DFT results

When tetragonal gallium zirconium nitride Ga2Zr7N7 (space group P4/nmm) is calculated with LDA, the atomic volume is 12.6 Å³ per atom.

When hexagonal rubidium rhodium iodide Rb3Rh2I9 (space group P6_3/mmc) is calculated with HSE06, the calculated energy gap is 1.65 eV.

When tetragonal Li2BaGe2N4 (space group P4/m) is calculated with r2SCANh, the calculated energy gap is 2.28 eV.

We ran HSE06 on CuAlTe2 (space group I-42d) and found that its calculated smallest direct band-gap energy Eg,dir is 2.22 eV, its calculated electronic band gap Eg with SOC included is 2.02 eV, its mass per unit volume is 5.19 g/cm3 and its E_compound − E_competing phases is -71 meV atom⁻¹. When CuAlTe2 (I-42d) is measured, the band gap is 2.06 eV (approximate) and the density is 5.5 g/cm³ (chalcopyrite).

When Cd3Zn7Al4Se15 (space group Cm) is calculated with DD-r2SCANH with spin-orbit coupling, the DD-r2SCANH minimum direct gap minus fundamental gap is 0.03 eV.

We ran r2SCAN+rVV10 on the (001) surface of Ba2CuMgO2TeF (space group P4/nmm) and found that its ionisation energy I at the semilocal level is 1.16 eV and its depth of the conduction band minimum below the vacuum level in semilocal DFT is -0.31 eV.

We ran r2SCAN+rVV10 on Cs2GeSb2 (space group C2/c) and found that its atomic volume is 41.6 Å³ per atom.

We ran r2SCAN on orthorhombic Mg3(SO4)2(SeO4) (space group Pnma) and found that its shear elastic modulus is 46 GPa and its Young's modulus E is 113 GPa.

We ran r2SCAN on the (010) surface of Rb2Ir3Ge2As (space group Cmcm) and found that its WF is 1.66 eV.

When Ba4Ca8H21F3 (space group P-62m) is calculated with r2SCAN, the ε∞ (r2SCAN) is 3.86.

When a (211) slab of orthorhombic radium nickel phosphide RaNi2P4 (space group Immm) (treated as non-magnetic) is calculated with r2SCAN, the WF is 3.69 eV.

When a (01-11) slab of trigonal lanthanum silver scandium sulfide LaAg4Sc3S8 (space group P3m1) is calculated with r2SCAN, the surface formation energy is 0.45 J m⁻².

We ran r2SCAN on IrAsTe (space group P213) and found that its ε∞ (r2SCAN) is 16.90.

We ran r2SCAN on orthorhombic thorium zinc gallium silicide Th8Zn5Ga3Si10 (space group Amm2) and found that its atomic volume is 20.5 Å³ per atom.

When cubic HfCoCuSn intermetallic (space group F-43m) is calculated with r2SCAN, the max. atomic moment is 0.84 μB, the saturation magnetisation μ_0M_s is 0.00 T and the energy gain of the FM state over the most stable alternative spin configuration is -31.9 meV per magnetic atom.

We ran a search for hops corrected in HSE06 (with a learned potential, which alone relaxed some or all structures) on InGa2AlO6 (space group P21/m) (ion: H, by: interstitial, directions: 1) and found that its HSE06 diffusion barrier for interstitial hydrogen along the most favourable path is 0.23 eV.

When Na2BiSbSe4 (space group Imma) is calculated with r2SCAN+rVV10, the atomic volume is 25.8 Å³ per atom.

We ran r2SCAN on orthorhombic GdTi4C2O4 (space group Cmcm) and found that its B0 is 220 GPa.

When tetragonal RuIr2Sn7 intermetallic (space group I4/mmm) is calculated with r2SCAN, the ΔHf is -0.24 eV per atom.

We ran r2SCAN on tetragonal KAg3Hg2Ge2S8 (space group P-4) and found that its ΔHf is -0.41 eV per atom.

We ran r2SCAN+rVV10 on the (210) surface of RaTiO3 (space group Pm-3m) and found that its surface formation energy is 0.90 J m⁻².

When Hf6NbN8 (space group Fm-3m) is calculated with PBEsol, the B0 is 259 GPa.

When orthorhombic yttrium hafnium nitride YHf4N6 (space group Cmcm) is calculated with r2SCAN, the magnetic moment is 0.00 μ_B/atom.

When the (001) surface of Fe7Co4Ga (space group P4/mmm) (slab: large) is calculated with r2SCAN, the DFT-r2SCAN adsorption energy of atomic hydrogen is -0.26 eV, the DFT-r2SCAN adsorption energy of atomic nitrogen is -0.80 eV and the r2SCAN adsorption energy of H relative to that of N is 0.53 eV.